tetragonal Mn2YSi2 [#139], (100) facet, film 5.8 angstroms in thickness | PBEsol+DMFT | highest long-lived on-site d-electron moment in the paramagnetic (PM) phase 2.865 μ_B | max. instantaneous d moment 3.155 μ_B
tetragonal elemental iron [#139], In on a lattice site (In_Fe), site fraction 1/36 | PBEsol+DMFT | highest long-lived on-site d-electron moment in the paramagnetic (PM) phase 0.936 μ_B | max. instantaneous d moment 2.032 μ_B